Simulation summary

* Cu3Au2Sn in C2: HSE06 volume 15.6 Å³ per atom
* Zr2CuSi4 in Cmcm: PBEsol volume 15.6 Å³ per atom
* CdAl4Sb4S in R3m: SevenNet-0 (machine-learned potential) volume 29.4 Å³ per atom
* ScHfAu4 in C2/m: r2SCAN volume 18.3 Å³ per atom
* Ni5SnAs2 in Immm: PET-OMat-S (machine-learned potential) volume 13.8 Å³ per atom
* Al4P2AsSb in P3m1: MACE-MPA-0 (machine-learned potential) volume 23.4 Å³ per atom
* CsAgS3 in C2/c: LDA volume 25.0 Å³ per atom
* ordered Cd0.5Hg0.5S in P-4m2: r2SCAN volume 25.7 Å³ per atom
* PtSSe in Cm: LDA volume 18.8 Å³ per atom
* Ag6Cu in R-3: EAM (force field) volume 16.5 Å³ per atom
* Mo3W5Cr in Imm2: HSE06 volume 15.2 Å³ per atom
* La4PdPSeS in P2/m: HSE06 volume 27.4 Å³ per atom
* Sc6P2As3Sb in C2/m: r2SCAN volume 20.7 Å³ per atom
* V2MoAu in P4/mmm: r2SCAN volume 14.8 Å³ per atom
* ScHfAs in P4/nmm: PBEsol volume 19.3 Å³ per atom
* IrIBr2 in C2: r²SCAN+rVV10 volume 28.8 Å³ per atom
* Cs3RbHg4 in P1: HSE06 volume 51.2 Å³ per atom
* ZrCoBC in P4/nmm: PBEsol volume 10.3 Å³ per atom
* Cs2SnCl2At2 in I4/mmm: r2SCAN volume 44.2 Å³ per atom
* HfZrTa2W4C8 in P-1: PBEsol volume 10.9 Å³ per atom
* Si2C3 in Cm: GFN1-xTB (tight binding) volume 10.2 Å³ per atom
* Ta2Cr in I4/mmm: r2SCAN volume 15.8 Å³ per atom
* HfNb3In2 in P1: PBEsol (remark: doubtful: it relaxed to a cell whose proportions differ from the given one's by over 8%) volume 19.2 Å³ per atom
* Y2PtIn in P4/mmm: r²SCAN+SOC volume 23.9 Å³ per atom